Calculated properties

* hydrogenated amorphous silicon carbonitride (a-SiCN:H, 39 at.% H, Si36N22C28H54 cell), reaction Si-H + H2 → Si-H + H2 of one molecule with one Si-H bond, for one reaction site picked to give a low-energy transition state, where H bonded to 1 Si is displaced from Si bonded to 1 H, 2 N and 1 C, breaking a 1.49 Å bond: r²SCAN+rVV10 (remark: not checked against measurements; the glass is a bond-switching model) energy of the pre-reaction complex relative to the gas-phase molecule and the bare glass -0.11 eV
* amorphous HfO2 surface at a coverage of 6.7 OH per nm², C atom (in C5HF6O2; bonded to O and 2 C; one of 2 alike) of reacted hexafluoroacetylacetone (enol) (split into C5HF6O2 (on Hf) and H (on O)), surface coverage 0.84 nm⁻²: r²SCAN ΔSCF on r²SCAN+rVV10 geometries (remark: not checked against measurements; one small patch, and a learned potential made the glass; other products may be lower) initial-state part of the C 1s shift (relative to C bonded to O and 2 C in gaseous Hhfac, 1.23, 1.43 and 1.54 Å from its heavy neighbours) -1.03 eV
* silicon (100) surface in the 2×1 reconstruction with one hydrogen atom at each end of every dimer, etch step (*Si)2(*SiH)SiI + HI(g) → (*Si)2SiI2 + *SiH2 (HI breaking the Si-Si dimer bond), 1.18 nm² supercell: HSE06-D3(BJ)//r²SCAN+rVV10 (remark: its k-points omit Γ, so the gap may be too wide) theoretical HOMO–LUMO gap of the thin slab before the step, including surface states 2.11 eV, HOMO level of the slab before the etch step (E_vac = 0) -5.70 eV, slab LUMO energy vs. vacuum before the reaction step -3.59 eV, theoretical electronic gap of the thin product slab (surface states included, no gas-phase products present) 2.17 eV, highest occupied energy level of the slab relative to vacuum after the reaction step and removal of any gaseous product -5.60 eV, slab LUMO energy vs. vacuum after reaction, with any gas-phase product removed -3.43 eV
* surface reaction CH2NHCHC_ads → CHNHCHC_ads + H_ads on single-crystal Ni(111): r²SCAN+rVV10//rev-vdW-DF2 (remark: the same calculation in rev-vdW-DF2 missed its lab check) reaction barrier measured from the adsorbed reactant 0.44 eV
* Mo in Im-3m, interstitial N: RPBE (remark: not checked against measurements) relative formation energy of N (most stable site = 0) 0.00 eV
* amorphous indium gallium zinc oxide with an atomic ratio of In:Ga:Zn = 3:2:1, O atom (bonded to 2 In and 1 Zn; 3.33 Å from the defect) at interstitial H (charge +1; as a hydroxyl; nearest metals Ga at 2.4 Å, In at 2.6 Å, Zn at 2.6 Å, Ga at 2.8 Å and In at 3.1 Å): r2SCAN (remark: not checked against measurements; a learned potential made the glass; without the cell's charged background, about 0.2 eV higher per unit of positive charge; with the core hole its sign may differ) initial-state O 1s core-level binding energy shift relative to the O average in the defect-free film 0.14 eV, initial-state O 1s core-level shift (CLS) from the same atom's binding energy in the pristine structure 0.11 eV
* O vacancy holding one H in amorphous Ga-Zn oxide (Ga:Zn = 1:1), q = 0, H–Ga = 1.62 Å, H–Zn = 1.93 Å, nearest O at 2.77 Å from H: r2SCAN (remark: a learned potential made the glass) H Bader charge -0.43 e
* amorphous indium gallium zinc oxide with an atomic ratio of In:Ga:Zn = 3:1:2, O atom (neighbours Ga at 1.89 Å (which has 4 O), Ga at 1.90 Å (3 O), Zn at 2.05 Å (4 O), Zn at 2.37 Å (4 O); 2.36 Å from the defect) at an O vacancy (charge 0; the missing O was bonded to 1 In, 1 Ga and 2 Zn; nearest metals Ga at 1.7 Å, In at 1.9 Å, Zn at 2.4 Å, Zn at 2.9 Å and Zn at 2.9 Å): HSE06 ΔSCF on r²SCAN geometries (remark: not checked against measurements; a learned potential made the glass; includes a lasting rearrangement of the glass) E_B(O 1s) − ⟨E_B(O 1s, defect-free film)⟩ 0.60 eV
* YF3(010), reaction Y(CH3)2* + F* + CH4(g) → Y(CH3)3* + HF(g) at a top Y atom (originally bonded to 8 F), surface unit cell of 1.66 nm²: r²SCAN+rVV10 (remark: not checked against measurements) reaction energy ΔE for taking up the ligand 3.83 eV
* gaseous bis(tert-butylimido)bis(dimethylamido)tungsten (W(NtBu)2(NMe2)2), C atom (bonded to N and 3 C; one of 2 alike), single molecule in vacuum: r²SCAN+rVV10 C-N bond distance 1.44 Å, C-C bond distance 1.53 Å
* bare Ru(0001) slab, reaction [C2H3O2]* + MoO2Cl2 → Cl* + [C2H3O2]MoO2Cl* at a full inhibitor layer of acetic acid (bound by AcOH → C2H3O2* + ½ H2; 7.6 per nm²), less one molecule per cell,, 1.57 nm² surface unit cell: r²SCAN+rVV10 (remark: not checked against measurements; the top may be a constrained point on the way into the layer) ΔE_TS (vs. separated reactants) -0.61 eV
* amorphous Ga-Zn-O with Ga:Zn = 1:5, Ga atom (bonded to 4 O at 1.78 to 1.88 Å), pristine, quenched model 1: HSE06 on r²SCAN geometries (remark: such values missed their lab check; a learned potential made the glass) ⁷¹Ga C_Q -21.3 MHz
* hexagonal La2O3 in P-3m1, vacancy of La, charge 0, spin 1/2, about C1 symmetry, nucleus: La with 7 O at 2.27 to 2.86 Å, 3.35 Å from the atom with the most spin: r²SCAN on HSE06 geometries (remark: a lower, rearranged state exists; the state is in doubt) N↑ − N↓ in the atom's Voronoi cell 0.004 electrons
* CH2 adsorbed on the bare (0001) facet of Co, not dissociated, surface concentration 1.19E14 cm-2: rev-vdW-DF2 closest bonding distance of adsorbate C to surface Co 1.94 Å
* Al adatom on free-standing graphene with a tetravacancy (one C and its three nearest neighbours removed): RPBE on r²SCAN+rVV10 geometries (remark: the same calculation in r2SCAN+rVV10 missed its lab check) E_ads at the most favorable site, referenced to the isolated atom, positive for binding 1.00 eV, E_TS − E_free atom for penetration through the sheet -1.23 eV, energy at the most stable site relative to an adatom on the pristine sheet -0.35 eV, energy at the top of the pass-through path measured from the adatom state on the pristine monolayer -0.58 eV
* single Si atom adsorbed on Ag(111): r²SCAN+rVV10 (remark: not checked against measurements) ΔE_ads from the free atom (negative = exothermic) -3.266 eV
* amorphous In-Ga-Zn oxide (In:Ga:Zn = 2:2:1), O atom (bonded to 2 Ga and 1 Zn at 1.84 to 2.00 Å), defect-free, quenched sample 3: LAK on r²SCAN geometries (remark: such values missed their lab check; a learned potential made the glass) electric quadrupole coupling constant C_Q of the O-17 nucleus 3.97 MHz
* β-Si3N4(0001) with 6.0 NH2 and 6.0 NH per nm², band of the scissor of NH2 bonded to Si (4 modes per cell) at the reacting site after the step Mo(CO)6 → Mo(CO)5* + CO, 1.5 nm² cell: r²SCAN+rVV10 (remark: such values missed their lab check in r2SCAN+rVV10; the product may have lower forms) lowest harmonic frequency in the band 1524 cm⁻¹, ν̃_harm of the band's highest-wavenumber component 1569 cm⁻¹
* bare Cu(111) slab, reaction HfCl4 → HfCl3* + Cl* at a full inhibitor layer of (dimethylamino)dimethyl(octyl)silane (bound by SiMe2(nOct)(NMe2) → SiC12H28N* + ½ H2; 1.3 per nm²), less one molecule per cell,, 1.48 nm² slab cell, gas phase at 10 Pa: transition-state theory on rev-vdW-DF2//r²SCAN+rVV10 (remark: not checked against measurements; with estimated vibrations) Arrhenius activation energy of the surface reaction starting from the adsorbed state at 250 °C 0.26 eV, common logarithm of the forward reaction rate coefficient (per second, from the adsorbed state) at 250 °C 10.6, decadic logarithm of the reverse reaction rate constant, k in s⁻¹, at 250 °C 12.1, lg(r_f / s⁻¹) per site, reverse reaction excluded, T = 250 °C 4.1
* pristine TiN(100), C atom (bonded to 3 H and C) of intact adsorbed butanal, surface coverage 0.86 nm⁻²: r²SCAN ΔSCF on r²SCAN+rVV10 geometries (remark: its lab check passed, but had no case like this; the hole is probably overscreened in this small cell; a charge-transfer final state, so the main line may lie higher) C 1s binding energy (referenced to the Fermi level, calibrated to one measured line) 286.09 eV
* isolated neutral In–Ir atom pair, spin-polarized (unrestricted), lowest state found: scalar-relativistic PBE0 (remark: unlike r2SCAN's) excess of α over β electrons at an interatomic distance of 0.45 Å 2
* CH2CCCCH2 on (010)-oriented ScSi with a mixed Sc/Si terminating layer (crystal axes chosen so that c < a < b): r²SCAN+rVV10//rev-vdW-DF2 (remark: the same calculation in rev-vdW-DF2 missed its lab check) adsorption energy (negative values indicate binding) -3.64 eV, formation energy referenced to gas-phase CH4 and H2 6.49 eV
* C14 Laves phase ScRe2, r2SCAN-relaxed structure: r²SCAN + spin-orbit coupling average Fermi velocity 4.15 ×10⁵ m/s
* O_i in a melt-quenched a-InGaZnO4 model, dT/dt = -270 K/ps during the quench, at a site where it rests at charge 0 as a peroxide ion, with O bonded to Ga at 1.90 Å, Ga at 2.04 Å, and O bonded to In at 2.31 Å, Zn at 2.31 Å, In at 2.63 Å, Fermi level at the conduction band minimum, against ½O2: DD-PBE0 (remark: a learned potential made the glass; not checked against measurements, and a related check on crystals missed; a single hole may be bound too weakly; one site in one model) defect formation energy, q = -1 0.18 eV